Simulation summary

Q: What does DFT (r2SCAN) give for ScNbRuIn [P4mm]?
A: The volume is 19 Å³ per atom.

Q: What does BKS (force field) give for moganite (SiO₂) (sheared by +4.5% between the [010] and [001] axes) (remark: doubtful)?
A: The energy relative to the unstrained cell is 1.872 meV/atom and the shear stress is 1.103 GPa.

Task: estimate the SevenNet-0 (machine-learned potential) result for FePdAl₂ [P4/mmm, No. 123].
Answer: shear modulus (Hill average) 58.93 GPa, Young's modulus (Hill average) 157.1 GPa, elastic constant C11 206.2 GPa, elastic constant C12 130.9 GPa, elastic constant C13 133.7 GPa and elastic constant C33 199.3 GPa

Q: What does DFT (PBEsol) give for Li₂RaPbSe₄ [I4̄2m, No. 121] (remark: doubtful)?
A: The mean electronic relative permittivity is 7.369 and the long-wavelength refractive index (mean over directions) is 2.715.